First-principles data

Task: estimate the DFT-LDA result for the (110) surface of sodium tetrathioantimonate [#5] (remark: may be polar).
Answer: surface energy σ 0.34 J/m2

Q: What does r2SCAN meta-GGA give for Mg₅V₄O₉ [#162]?
A: The formation energy per atom is -2.63 eV atom⁻¹.

Task: estimate the r2SCAN meta-GGA result for the (111) surface of Ta3Co2OsN [Fd-3m].
Answer: surface energy σ 2.66 J/m2

Task: estimate the r2SCAN meta-GGA result for La₃Ga₃V₂O₁₂ [#230].
Answer: B0 160 GPa

Q: What does r2SCAN meta-GGA give for Ag2GeO3 [Cmc21]?
A: The formation energy per atom is -0.94 eV atom⁻¹.

Q: What does r2SCAN+rVV10, against HSE06's band edges give for interstitial H in Ruddlesden–Popper Cs2SnI2Cl2 [I4/mmm]?
A: The EC − ED is 1.20 eV, the defect acceptor level above the valence band edge is 0.82 eV and the depth ΔE of the deepest defect level from the closer of Ec and Ev is 0.82 eV.

Task: estimate the r2SCAN+rVV10 result for the (201̄) surface of Ra₂Ba₂O(O₂)₃ [#10].
Answer: CBM depth below vacuum (semi-local functional) 1.44 eV and semilocal ionization energy 4.10 eV

Q: What does r2SCAN meta-GGA give for Nb₃O₄N₂ [#86]?
A: The mean atomic volume is 11.9 Å³ per atom.

Task: estimate the the study of adsorption in BEEF-vdW (on RPBE's structures) result for the (001) surface of KTi₄O₄N₂ [#11] (slab: large).
Answer: σ(E_ads) of CO from the BEEF-vdW ensemble 0.09 eV

Q: What does the study of a defect (r2SCAN, against HSE06's band edges) give for Ne in an interstitial position (Neᵢ) in ordered HfGe₀.₅Si₀.₅O₄ [#82]?
A: The formation energy of the defect with the Fermi level at mid-gap, under growth conditions that favour it is 4.23 eV and the midgap interstitial formation energy E_form relative to the elemental phase is 4.23 eV.

Task: estimate the r2SCAN meta-GGA result for the (001) surface of MgSn₂S₃ [#62].
Answer: VBM depth below vacuum 5.94 eV

Task: estimate the r2SCAN meta-GGA result for Cu₁₀Ge₃ [#12].
Answer: formation energy per atom 0.03 eV atom⁻¹

Q: What does r2SCAN meta-GGA give for a neutral Bi vacancy in Rb3Bi7O9Te3 [P63] (Bi-rich)?
A: The formation energy E_f is 1.57 eV.

Q: What does r2SCAN meta-GGA give for GaB₆ [#12]?
A: The volumetric mass density is 3.59 g/cm^3, the ΔE vs. competing phases is 81 meV per atom, the cohesive energy per atom is 5.63 eV atom⁻¹ and the density of states at the Fermi level is 0.06 per eV per atom.

Q: What does r2SCAN meta-GGA give for Sc2CSb [R-3m]?
A: The net magnetization is 0.00 μB/atom.

Q: What does r2SCAN+rVV10 give for CdI2-type hafnium(IV) sulfide?
A: The calculated minimum direct energy gap is 2.19 eV.

Task: estimate the r2SCAN+rVV10 result for Ba6Ga2TeO12 [Fmmm].
Answer: calculated band-gap energy 2.95 eV

Task: estimate the r2SCAN+rVV10 result for the (112̄1) surface of ZnBe₃Te₄ [#156].
Answer: surface energy σ 0.53 J/m2

Task: estimate the r2SCAN meta-GGA result for MgRhGa₂ [#14].
Answer: calculated band-gap energy 0.00 eV

Task: estimate the r2SCAN+rVV10 result for the (101) surface of HfGe₁₁S₂₄ [#3].
Answer: surface energy σ 0.72 J/m2

Q: What does r2SCAN+rVV10 give for Pd2Pt5Bi [I4/mmm]?
A: The volumetric mass density is 18.12 g/cm^3, the cohesive energy per atom is 5.33 eV atom⁻¹ and the density of states at the Fermi level is 0.901 per eV per atom.

Task: estimate the r2SCAN meta-GGA result for the (001) surface of LiScHf4Zr15O39 [P1].
Answer: surface energy σ 1.27 J/m2

Q: What does r2SCAN meta-GGA give for BaLuAgSe₃ [#63]?
A: The net magnetization is 0.00 μB/atom.

Q: What does r2SCAN meta-GGA give for Rb₃Sc₂AlF₁₂ [#2]?
A: The volumetric mass density is 3.55 g/cm^3, the ΔE vs. competing phases is 14 meV per atom and the cohesive energy per atom is 5.15 eV atom⁻¹.